First-principles data

- C18H28Cl2F10P2Pd in P-1: r2SCAN+SOC valence-band spin-splitting energy 0.00 meV, valence-band spin-splitting coefficient α 0.00 eV Å, conduction-electron spin splitting 0.00 meV, SOC-induced spin-splitting parameter α (conduction band) 0.00 eV Å
- C9H19BN4O5 in Cc: r2SCAN+SOC valence-band spin-splitting energy 0.00 meV, conduction-electron spin splitting 0.00 meV
- ZrRb3S3 in C2/m: r2SCAN+SOC valence-band spin-splitting energy 0.00 meV, valence-band spin-splitting coefficient α 0.00 eV Å, conduction-electron spin splitting 0.00 meV, SOC-induced spin-splitting parameter α (conduction band) 0.00 eV Å
- sodium calcium phosphate (NaCaPO4) in Cmcm: r2SCAN+SOC valence-band spin-splitting energy 0.00 meV, valence-band spin-splitting coefficient α 0.00 eV Å, conduction-electron spin splitting 0.00 meV, SOC-induced spin-splitting parameter α (conduction band) 0.00 eV Å
- SnGa2CaO6 in R-3: r2SCAN+SOC valence-band spin-splitting energy 0.00 meV, valence-band spin-splitting coefficient α 0.00 eV Å, conduction-electron spin splitting 0.00 meV, SOC-induced spin-splitting parameter α (conduction band) 0.00 eV Å
- rubidium carbodiimide (Rb2CN2) in C2/m: r2SCAN+SOC valence-band spin-splitting energy 0.00 meV, valence-band spin-splitting coefficient α 0.00 eV Å, conduction-electron spin splitting 0.00 meV, SOC-induced spin-splitting parameter α (conduction band) 0.00 eV Å
- NpRb3Cs2O6 in C2/m: r2SCAN+SOC valence-band spin-splitting energy 0.00 meV, valence-band spin-splitting coefficient α 0.00 eV Å, conduction-electron spin splitting 0.00 meV, SOC-induced spin-splitting parameter α (conduction band) 0.00 eV Å
- ordered YAgTe1.5Se0.5 in Cm: r2SCAN+SOC valence-band spin-splitting energy 0.00 meV, valence-band spin-splitting coefficient α 0.18 eV Å, conduction-electron spin splitting 0.00 meV, SOC-induced spin-splitting parameter α (conduction band) 0.10 eV Å
- argyrodite-type TiAg8S6: r2SCAN+SOC valence-band spin-splitting energy 39 meV, valence-band spin-splitting coefficient α 0.32 eV Å, conduction-electron spin splitting 0.00 meV
- SnCl4 in P21/c: r2SCAN+SOC valence-band spin-splitting energy 0.00 meV, valence-band spin-splitting coefficient α 0.00 eV Å, conduction-electron spin splitting 0.00 meV, SOC-induced spin-splitting parameter α (conduction band) 0.00 eV Å
- TeO3 in Pna21: r2SCAN+SOC valence-band spin-splitting energy 1 meV, conduction-electron spin splitting 0.00 meV
- RePbO4I in Pmn2_1: r2SCAN+SOC valence-band spin-splitting energy 8 meV, valence-band spin-splitting coefficient α 0.16 eV Å, conduction-electron spin splitting 510 meV
- Rb2SbBrCl6 in P-1: r2SCAN+SOC valence-band spin-splitting energy 0.00 meV, valence-band spin-splitting coefficient α 0.00 eV Å, conduction-electron spin splitting 0.00 meV, SOC-induced spin-splitting parameter α (conduction band) 0.00 eV Å
- CeCaLi2Br8 in P-1: r2SCAN+SOC valence-band spin-splitting energy 0.00 meV, valence-band spin-splitting coefficient α 0.00 eV Å, conduction-electron spin splitting 0.00 meV, SOC-induced spin-splitting parameter α (conduction band) 0.00 eV Å
- AgPH2S4 in P1: r2SCAN+SOC valence-band spin-splitting energy 0.00 meV, valence-band spin-splitting coefficient α 0.08 eV Å, conduction-electron spin splitting 1 meV
- C18H17FN2O in P-1: r2SCAN+SOC valence-band spin-splitting energy 0.00 meV, valence-band spin-splitting coefficient α 0.00 eV Å, conduction-electron spin splitting 0.00 meV, SOC-induced spin-splitting parameter α (conduction band) 0.00 eV Å
- Cs3Y2N9H18 in R-3c: r2SCAN+SOC valence-band spin-splitting energy 0.00 meV, valence-band spin-splitting coefficient α 0.00 eV Å, conduction-electron spin splitting 0.00 meV, SOC-induced spin-splitting parameter α (conduction band) 0.00 eV Å
- C27H26O5S in P1: r2SCAN+SOC valence-band spin-splitting energy 0.00 meV, conduction-electron spin splitting 0.00 meV
- Bi4SrS7 in Cm: r2SCAN+SOC valence-band spin-splitting energy 13 meV, conduction-electron spin splitting 97 meV, SOC-induced spin-splitting parameter α (conduction band) 1.1 eV Å
- La4PtN2Te2 in C2/m: r2SCAN+SOC valence-band spin-splitting energy 0.00 meV, valence-band spin-splitting coefficient α 0.00 eV Å, conduction-electron spin splitting 0.00 meV, SOC-induced spin-splitting parameter α (conduction band) 0.00 eV Å
- SnCaS3 in R-3: r2SCAN+SOC valence-band spin-splitting energy 0.00 meV, valence-band spin-splitting coefficient α 0.00 eV Å, conduction-electron spin splitting 0.00 meV, SOC-induced spin-splitting parameter α (conduction band) 0.00 eV Å
- C3H9Cl3GaOP in Cc: r2SCAN+SOC valence-band spin-splitting energy 0.00 meV, conduction-electron spin splitting 0.00 meV
- BaAu2GeSeS3 in P1: r2SCAN+SOC valence-band spin-splitting energy 27 meV, valence-band spin-splitting coefficient α 0.27 eV Å, conduction-electron spin splitting 6 meV, SOC-induced spin-splitting parameter α (conduction band) 0.26 eV Å
- antimony(III) sulfate (Sb2(SO4)3) in R-3c: r2SCAN+SOC valence-band spin-splitting energy 0.00 meV, valence-band spin-splitting coefficient α 0.00 eV Å, conduction-electron spin splitting 0.00 meV, SOC-induced spin-splitting parameter α (conduction band) 0.00 eV Å